When B$_2$CuIr$_5$Mg$_2$ (P4/mbm) is calculated with DFT-r2SCAN, the volume is 13 Å³ per atom.